crystal  space group  theory  result
tetragonal magnesium sulfate (MgSO4)  #141  r2SCAN  optical permittivity ε_opt 2.63; lowest optical phonon frequency 105 cm^-1; highest Γ-point phonon frequency including LO–TO splitting 1280 cm^-1; Pekar factor 1/ε∞ − 1/ε_0 0.275
tetragonal GeS2  I-42d  r2SCAN  optical permittivity ε_opt 5.52
tetragonal HgNa2S4Sn  #121  r2SCAN  optical permittivity ε_opt 4.64; min ω_opt(Γ) 42 cm^-1; highest Γ-point phonon frequency including LO–TO splitting 367 cm^-1
orthorhombic ordered Zr0.5Ti0.5O2  #30  PBEsol  optical permittivity ε_opt 6.03; min ω_opt(Γ) 103 cm^-1; highest Γ-point phonon frequency including LO–TO splitting 806 cm^-1; average polar-mode frequency ⟨ω⟩ 161 cm^-1
monoclinic BiC2NaO6  #15  HSE06  optical permittivity ε_opt 3.07; min ω_opt(Γ) 39 cm^-1; highest Γ-point phonon frequency including LO–TO splitting 1649 cm^-1
tetragonal BeGeO4Pb  #82  r2SCAN  optical permittivity ε_opt 3.92; min ω_opt(Γ) 63 cm^-1; highest Γ-point phonon frequency including LO–TO splitting 887 cm^-1; average polar-mode frequency ⟨ω⟩ 69 cm^-1
CuScS2  P3m1  r2SCAN  optical permittivity ε_opt 9.34; min ω_opt(Γ) 100 cm^-1; highest Γ-point phonon frequency including LO–TO splitting 396 cm^-1; average polar-mode frequency ⟨ω⟩ 193 cm^-1
monoclinic AgGe2Na5S7  #15  r2SCAN  optical permittivity ε_opt 4.30; min ω_opt(Γ) 26 cm^-1; highest Γ-point phonon frequency including LO–TO splitting 434 cm^-1
rhombohedral Cl6CuPa  #148  r2SCAN  optical permittivity ε_opt 5.27; lowest optical phonon frequency 61 cm^-1; highest Γ-point phonon frequency including LO–TO splitting 330 cm^-1; frequency ω for in-phase motion of copper and its periodic copies 72 cm^-1
tetragonal sodium magnesium fluoride (NaMgF3)  #140  r2SCAN  optical permittivity ε_opt 1.89; lowest optical phonon frequency -95 cm^-1; highest Γ-point phonon frequency including LO–TO splitting 641 cm^-1
Na3PO4  Pmn21  r2SCAN  optical permittivity ε_opt 2.17; lowest optical phonon frequency 80 cm^-1; highest Γ-point phonon frequency including LO–TO splitting 1095 cm^-1; Pekar factor 1/ε∞ − 1/ε_0 0.239
trigonal CuScTe2  #156  r2SCAN  optical permittivity ε_opt 13.55; min ω_opt(Γ) 69 cm^-1; highest Γ-point phonon frequency including LO–TO splitting 247 cm^-1; average polar-mode frequency ⟨ω⟩ 133 cm^-1
cubic zirconium vanadate  #205  HSE06  optical permittivity ε_opt 3.52; min ω_opt(Γ) 56 cm^-1; highest Γ-point phonon frequency including LO–TO splitting 1072 cm^-1; maximum principal-axis Born charge Z* for Zr 7.72 e; maximum principal refractive index n_max 1.88
rhombohedral C2CsO6Sc  #166  HSE06  optical permittivity ε_opt 2.63; min ω_opt(Γ) -37 cm^-1; highest Γ-point phonon frequency including LO–TO splitting 1621 cm^-1
trigonal AgI6Rb2Rh  #164  PBEsol  optical permittivity ε_opt 5.09; min ω_opt(Γ) -4 cm^-1; highest Γ-point phonon frequency including LO–TO splitting 210 cm^-1
monoclinic Br5I2LaRa2  #11  r2SCAN  optical permittivity ε_opt 3.97
orthorhombic SeTeW  #62  r2SCAN  optical permittivity ε_opt 12.02; lowest optical phonon frequency 13 cm^-1; highest Γ-point phonon frequency including LO–TO splitting 282 cm^-1; maximum principal refractive index n_max 3.91; average W BEC -1.43 e
rhombohedral O3SbSc  #148  r2SCAN  optical permittivity ε_opt 3.98
monoclinic S28Ti9Zr5  #12  r2SCAN  optical permittivity ε_opt 12.04
orthorhombic Br4Tl2Zn  #62  r2SCAN  optical permittivity ε_opt 4.12
monoclinic BaO8P2Zn2  #14  r2SCAN  optical permittivity ε_opt 2.64; min ω_opt(Γ) 50 cm^-1; highest Γ-point phonon frequency including LO–TO splitting 1151 cm^-1
γ-Na2BeF4  Pnma  r2SCAN  optical permittivity ε_opt 1.75
rhombohedral AlCoO3  #161  r2SCAN  optical permittivity ε_opt 6.71; min ω_opt(Γ) 299 cm^-1; highest Γ-point phonon frequency including LO–TO splitting 751 cm^-1; average polar-mode frequency ⟨ω⟩ 522 cm^-1
rhombohedral lead carbonate (PbCO3)  #167  HSE06  optical permittivity ε_opt 3.46; min ω_opt(Γ) -54 cm^-1; highest Γ-point phonon frequency including LO–TO splitting 1534 cm^-1
orthorhombic NNbS  #59  r2SCAN  optical permittivity ε_opt 12.21
rhombohedral Au3NaS2  #166  r2SCAN  optical permittivity ε_opt 4.97; min ω_opt(Γ) 35 cm^-1; highest Γ-point phonon frequency including LO–TO splitting 358 cm^-1
cubic InLiNiTi  #216  r2SCAN  optical permittivity ε_opt 24.38; min ω_opt(Γ) 192 cm^-1; highest Γ-point phonon frequency including LO–TO splitting 445 cm^-1
cubic Br3LiRa  #221  r2SCAN  optical permittivity ε_opt 3.58
TlScO2  R-3m  r2SCAN  optical permittivity ε_opt 8.01
brannerite-type magnesium metavanadate  #12  r2SCAN  optical permittivity ε_opt 4.67; lowest optical phonon frequency 158 cm^-1; highest Γ-point phonon frequency including LO–TO splitting 1014 cm^-1; maximum principal refractive index n_max 2.35; maximum principal-axis Born charge Z* for V 6.54 e
trigonal Cl3Rb2Tl  #164  r2SCAN  optical permittivity ε_opt 3.29
orthorhombic ClLaSe  #62  r2SCAN  optical permittivity ε_opt 6.34